Q: What does HSE give for Se2S in C2?
A: The calculated lowest direct bandgap is 2.26 eV and the calculated band gap including spin-orbit coupling is 2.05 eV.

When MgC2 (P42/mnm) is measured, the formation enthalpy is 21 kcal/mol (298 K).
Task: estimate the r²SCAN+rVV10 result for MgC2 in P42/mnm.
Answer: formation energy from the elements 0.31 eV per atom

Task: estimate the r²SCAN result for NaLi3Mo6Se8 in R-3.
Answer: mean atomic volume 19.4 Å^3/atom

Task: estimate the r²SCAN result for NiPt2Sn3 in P63/mmc.
Answer: calculated band-gap energy 0.00 eV

Q: What does r²SCAN give for MgPdS in F-43m?
A: The formation energy from the elements is -0.47 eV per atom.

Task: estimate the HSE result for BiNbO5 in Cc.
Answer: calculated band-gap energy 2.21 eV

Q: What does r²SCAN give for SrGa4 in I4/mmm?
A: The crystal density is 5.81 g/cm³, the cohesive energy (E_coh) is 3.11 eV per atom and the DOS at EF is 0.185 per eV per atom.

Task: estimate the r²SCAN result for the (10-11) surface of MgHf2TiN4 in P3121.
Answer: specific surface energy 1.53 J/m2

Task: estimate the r²SCAN+rVV10 result for In7GaP8 in F-43m.
Answer: net magnetization 0.00 μ_B/atom

Task: estimate the r²SCAN result for a (110) slab of L12 Fe3Al in Pm-3m.
Answer: work function 4.17 eV

Task: estimate the r²SCAN result for KCa2Nb3O10 in P21/m.
Answer: formation energy from the elements -3.06 eV per atom

Q: What does r²SCAN give for O in dilute solid solution in ScTiC in R-3m?
A: The enthalpy of solution of O substituting for C is -7.05 eV, the enthalpy of solution of O substituting for C at the solubility limit is -0.20 eV and the O_C defect relaxation volume ΔV_rel is -5.4 Å^3.

Q: What does r²SCAN+U give for Rb2CoTe3O12 in R-3m?
A: The bulk modulus B0 is 124 GPa.

Task: estimate the HSE result for GeSi8 in P21.
Answer: calculated band-gap energy 1.64 eV

Task: estimate the r²SCAN+rVV10 result for BaLa9As8SeS in R3m.
Answer: crystal density 5.89 g/cm³, energy relative to competing phases 14 meV per atom, cohesive energy (E_coh) 5.48 eV per atom and DOS at EF 0.15 per eV per atom

Q: What does r²SCAN give for Yb2ScTaO6 in P21/c?
A: The r2SCAN electronic dielectric constant is 10.61.

Q: What does r²SCAN give for RbScO2 in P63/mmc?
A: The calculated band-gap energy is 4.01 eV.

Task: estimate the r²SCAN+rVV10 result for Ru9Zn6GeSb8 in Fm-3m.
Answer: shear elastic modulus 81 GPa and Young's modulus of elasticity 207 GPa

Q: What does HSE give for MgSiTeO6 in P312?
A: The calculated band-gap energy is 5.17 eV.

Q: What does r²SCAN give for Hf4AlN2 in Cmcm?
A: The surface energy γ of the lowest-energy face in its most stable termination is 1.76 J/m2 and the work function Φ for the most stable facet and termination is 3.77 eV.

Task: estimate the r²SCAN+rVV10 result for Ca2La3Si3 in P63/mcm.
Answer: formation energy from the elements -0.67 eV per atom

Q: What does r²SCAN+rVV10 give for a (001) slab of Cu3Ti-type Cu3Sn?
A: The specific surface energy is 1.15 J/m2.

Task: estimate the r²SCAN result for a (100) slab of TaSi4N7 in F-43m.
Answer: specific surface energy 1.91 J/m2

Q: What does HSE give for Cs2Zn3S4 in Ibam?
A: The calculated lowest direct bandgap is 3.99 eV and the calculated band gap including spin-orbit coupling is 3.95 eV.

Task: estimate the r²SCAN result for a (100) slab of BaSrSiO4 in Pnma.
Answer: specific surface energy 0.95 J/m2

Task: estimate the r²SCAN result for Rb12Sc3In11O26 in R3.
Answer: crystal density 5.85 g/cm³, energy relative to competing phases 38 meV per atom and cohesive energy (E_coh) 4.30 eV per atom

Q: What does r²SCAN+rVV10 give for Cd3ZnTe4 in P3m1?
A: The net magnetization is 0.00 μ_B/atom.

Q: What does HSE give for orthorhombic BaI2 in Pnma?
A: The calculated band-gap energy is 4.41 eV.

Task: estimate the r²SCAN result for CsPd15S2 in P-3.
Answer: shear elastic modulus 29 GPa and Young's modulus of elasticity 78 GPa

Q: What does HSE give for Cs3BAs2 in C2/c?
A: The calculated lowest direct bandgap is 2.39 eV.

Q: What does r²SCAN give for Ti23S25 in Pm?
A: The formation energy from the elements is -1.61 eV per atom.

Task: estimate the r²SCAN result for TaMo5HTe8 in P-1.
Answer: bulk modulus B0 37 GPa